Simulation summary

PtSi2 (space group Pnnm), Sn on the Pt site (SnPt), 1 in 8; OFR2; density of states within about 0.4 eV of the Fermi level 0.277 states/eV per atom
Fe6BSi2 (space group P31m), neutral antisite Fe on the Si sublattice (FeSi), 27-atom cell; r²SCAN; density of states within about 0.4 eV of the Fermi level 0.481 states/eV per atom; spin polarisation near the Fermi level -49.18 %; net spin moment of the cell 44.22 μB; largest spin moment on one atom 2.922 μB